Computed values

VCoNiS4 in Imma, No. 74 was studied in DFT (r2SCAN), where its formation energy equals -0.73 eV/atom.